Calculated properties

With DFT-PBEsol, we obtain for the (100) surface of TiV2N in P4/nmm (6.0 Å film) a density of states within about 0.2 eV of the Fermi level of 1.133 states/eV per atom.
With optB88-vdW, we obtain for the (100) facet of LaIr2Al2 in No. 129 (12.8 Å slab) a density of states within about 0.2 eV of the Fermi level of 0.576 states/eV per atom.
With DFT-HSE06, we obtain for a (0001) film of Mg4IrCu2 (thickness ≈ 14 Å, indices referred to the ordered cell, In substituted for the outermost Mg) a density of states within about 0.2 eV of the Fermi level of 0.362 states/eV per atom.
Calculations on the (10-10) facet of YAgSn in No. 186 (12.1 Å slab) with WC yield a density of states within about 0.2 eV of the Fermi level of 0.473 states/eV per atom.
Calculations on the (10-10) facet of MgRh3In2 in No. 164 (7.7 Å slab) with r2SCAN+D3(BJ)-ATM yield a density of states within about 0.2 eV of the Fermi level of 0.413 states/eV per atom.
Calculations on the (10-10) facet of Ca3ZnAl3Sn2 in No. 189 (6.3 Å slab) with SCAN+rVV10 yield a density of states within about 0.2 eV of the Fermi level of 0.591 states/eV per atom.
Calculations on the (110) facet of Mg4RhNi in No. 123 (6.6 Å slab) with TM (remark: doubtful) yield a density of states within about 0.2 eV of the Fermi level of 0.625 states/eV per atom.
With DFT-PBEsol, we obtain for alpha-TiAu a density of states within about 0.2 eV of the Fermi level of 0.523 states/eV per atom and a mean Fermi velocity of 4.240 10⁵ m/s.
Calculations on Mg4Pt2GaSi in No. 187 with r2SCAN+SOC yield a density of states within about 0.2 eV of the Fermi level of 0.151 states/eV per atom.
With DFT-PBEsol, we obtain for Sc3HfC2Sb2 in No. 156 a density of states within about 0.2 eV of the Fermi level of 0.459 states/eV per atom, a shear modulus (Hill average) of 65.10 GPa, a Young's modulus (Hill average) of 164.4 GPa, an elastic constant C11 of 204.3 GPa, an elastic constant C12 of 80.88 GPa and an elastic constant C13 of 66.01 GPa.
Calculations on the (010) facet of La3PtCu in No. 12 (8.1 Å slab) with DFT-r2SCAN yield a density of states within about 0.2 eV of the Fermi level of 0.946 states/eV per atom.
With rev-vdW-DF2, we obtain for a sheet of 2H-VS2 (layer count 4) a density of states within about 0.2 eV of the Fermi level of 0.515 states/eV per atom, a spin polarisation near the Fermi level of -31.30 % and a largest spin moment on one atom of 0.754 μB.